Formula & Symmetry & System & Theory & Result \\
\hline
TiNbN2 & P4/mmm & -0.8% axial strain in the [001] direction & DFT (PBEsol) & lattice constant a 3.050 Å; lattice constant c 4.256 Å; density 7.080 g/cm³; mean distance to the nearest neighbour 2.128 Å; shortest distance from Ti to its first shell of neighbours 2.128 Å; longest distance from Ti to its first shell of neighbours 2.156 Å \\
Th2FeS5 & C2/c & AFM, alternating (001) planes & rSCAN & calculated smallest direct gap 0.878 eV \\